According to DFT (r2SCAN), the NbV3C2 (001) surface in Imma, #74 has a work function of 3.37 eV.
At the DFT (r2SCAN) level, the ordered Ni2Ge0.5Si0.5 (100) surface in P21/m, #11 (no spin) shows a work function of 4.80 eV.